First-principles data

Au3Cu3Ga in P63/m, (0001)-oriented surface, 9.0 Å slab
functional: SevenNet-0 (machine-learned potential)
surface formation energy: 0.74 J m⁻²

LaPd4Sn6 in I-42m, (001)-oriented surface, 10.0 Å slab
functional: r2SCAN meta-GGA
surface formation energy: 0.56 J m⁻²

MgYPd2 in P4/mmm, (110)-oriented surface, 9.5 Å slab
functional: HSE06 hybrid DFT
remark: doubtful: it includes the strain energy of another functional's geometry
surface formation energy: 0.97 J m⁻²

Fe7Co2 in P-3m1, (0001) surface, 7.3 Å film
functional: r2SCAN+rVV10
surface formation energy: 3.45 J m⁻²

Ta2Nb in I4/mmm, (100)-oriented surface, 8.2 Å slab
functional: MACE-MPA-0 (machine-learned potential)
surface formation energy: 2.43 J m⁻²

Mo2PtPd6 in C2/m, (001) surface, 11.6 Å film
functional: WC
remark: doubtful: it includes the strain energy of another functional's geometry
surface formation energy: 2.73 J m⁻²

Ti2Au in I4/mmm, (001) surface, 22.3 Å film
functional: HSE06 hybrid DFT
remark: doubtful: it includes the strain energy of another functional's geometry
surface formation energy: 3.22 J m⁻²

CaBi2O4 in C2/m, (001)-oriented surface, 12.2 Å slab
functional: r2SCAN meta-GGA
surface formation energy: 0.26 J m⁻²

Cd5SeTe4 in Imm2, (100) surface, 9.1 Å film
functional: bond-order (force field)
surface formation energy: 0.60 J m⁻²

NbMo4 in I4/m, (100)-oriented surface, 10.6 Å slab
functional: r2SCAN+rVV10
surface formation energy: 3.62 J m⁻²

ordered TiGe0.5Si1.5 in Pmm2, (110)-oriented surface, 6.7 Å slab
functional: r2SCAN+D3(BJ)+SOC
surface formation energy: 1.78 J m⁻²

LaOBr in P4/nmm, (100)-oriented surface, 12.3 Å slab
functional: r2SCAN meta-GGA
surface formation energy: 0.73 J m⁻²

V5W4Cr in P4/mmm, (110)-oriented surface, 6.4 Å slab
functional: HSE06 hybrid DFT
remark: doubtful: it includes the strain energy of another functional's geometry
surface formation energy: 3.37 J m⁻²

TaRh2Al in I4/mmm, (100)-oriented surface, 10.1 Å slab
functional: r2SCAN+rVV10
remark: doubtful: it includes the strain energy of another functional's geometry
surface formation energy: 2.79 J m⁻²

RbBS2 in R-3c, (10-11)-oriented surface, 11.2 Å slab
functional: r2SCAN+D3(BJ)+SOC
remark: doubtful: it includes the strain energy of another functional's geometry
surface formation energy: 0.25 J m⁻²

MgZrPdCu in F-43m, (110)-oriented surface, 9.1 Å slab
functional: EAM (force field)
surface formation energy: 1.40 J m⁻²

ordered Ba0.5Sr0.5Al in Cmcm, (110)-oriented surface, 13.1 Å slab
functional: r2SCAN meta-GGA
surface formation energy: 0.66 J m⁻²

ScCu4P2 in R-3m, (11-20)-oriented surface, 9.8 Å slab
functional: r2SCAN meta-GGA
surface formation energy: 1.23 J m⁻²

RuCoSi2 in P21, (001)-oriented surface, 9.2 Å slab
functional: DFT (PBEsol)
surface formation energy: 2.10 J m⁻²

Po in Pm-3m, (311) surface, 5.0 Å film
functional: optPBE-vdW
remark: doubtful: it includes the strain energy of another functional's geometry
surface formation energy: 0.38 J m⁻²

Sc4PtAu2Zn in R-3m, (11-20)-oriented surface, 11.7 Å slab
functional: r2SCAN+SOC
remark: doubtful: it includes the strain energy of another functional's geometry
surface formation energy: 1.28 J m⁻²

Y2NO in R-3m, (10-10)-oriented surface, 9.8 Å slab
functional: HSE06 hybrid DFT
remark: doubtful: it includes the strain energy of another functional's geometry
surface formation energy: 1.73 J m⁻²

ZrPt7Si2 in I4/mmm, (100) surface, 6.0 Å film
functional: DFT (PBEsol)
surface formation energy: 2.20 J m⁻²

La2ReO5 in I4/m, (100)-oriented surface, 8.9 Å slab
functional: vdW-DF2
remark: doubtful: it includes the strain energy of another functional's geometry
surface formation energy: 1.40 J m⁻²

In3Ga2P5 in C2, (100) surface, 13.5 Å film
functional: PET-OMat-S+D3(BJ) (machine-learned potential)
surface formation energy: 1.20 J m⁻²

Sc5BiTe4 in Immm, (010)-oriented surface, 11.7 Å slab
functional: HSE06 hybrid DFT
remark: doubtful: it includes the strain energy of another functional's geometry
surface formation energy: 0.25 J m⁻²

Ba2Au in I4/mcm, (100)-oriented surface, 3.9 Å slab
functional: r2SCAN meta-GGA
surface formation energy: 0.42 J m⁻²

Ba2Cu2BiS5 in C2/m, (010)-oriented surface, 6.0 Å slab
functional: r2SCAN+D3(BJ)-ATM
surface formation energy: 0.78 J m⁻²

MnFe8 in I4/mmm, (110)-oriented surface, 17.7 Å slab
functional: MEAM (force field)
surface formation energy: 2.34 J m⁻²

Al2BAs3 in Imm2, (010)-oriented surface, 11.4 Å slab
functional: WC
remark: doubtful: it includes the strain energy of another functional's geometry
surface formation energy: 1.02 J m⁻²

Ca2RuH6 in Fm-3m, (111)-oriented surface, 12.3 Å slab
functional: HSE06 hybrid DFT
surface formation energy: 0.55 J m⁻²

Au3GaSn in P21/m, (010)-oriented surface, 6.3 Å slab
functional: PET-MAD-S 1.6 (machine-learned potential)
surface formation energy: 0.78 J m⁻²